BaAuSn [#187]; DFT (PBEsol) (remark: doubtful: it relaxed to a cell whose proportions differ from the given one's by over 8%); mean atomic volume: 29.5 Å³/atom
Cs2Ba2AsSb [#99], at 1 GPa; r2SCAN meta-GGA; mean atomic volume: 46.4 Å³/atom